{"formula": "BaCo2Bi2O8", "sg": "R-3", "xc": "r²SCAN", "largest on-site spin moment [μ_B]": 2.690}
{"formula": "F2HfMoN2", "sg": "P-4m2, no. 115", "xc": "GGA-PBE", "largest on-site spin moment [μ_B]": 1.456}
{"formula": "CrO2Pt", "sg": "C2/m, no. 12", "case": "under biaxial strain of +2% in the (010) plane", "xc": "GGA-PBEsol", "remark": "doubtful: the result may have an error that comes from the set-up or the analysis", "largest on-site spin moment [μ_B]": 2.177}
{"formula": "K5Mn2Tl11", "sg": "Amm2, no. 38", "xc": "GGA-PBE", "largest on-site spin moment [μ_B]": 3.890}
{"formula": "O4TaTi", "sg": "P-42_1m, no. 113", "xc": "HSE", "largest on-site spin moment [μ_B]": 0.856}
{"formula": "As2H2O10PbRu2", "sg": "C2/m, no. 12", "xc": "r²SCAN", "remark": "not the ground state", "largest on-site spin moment [μ_B]": 0.824}
{"formula": "GdGe4Y2", "sg": "Cmcm, no. 63", "xc": "PBE+U", "largest on-site spin moment [μ_B]": 6.930}
{"formula": "GdSb2Y", "sg": "R-3m, no. 166", "xc": "r²SCAN", "largest on-site spin moment [μ_B]": 7.064}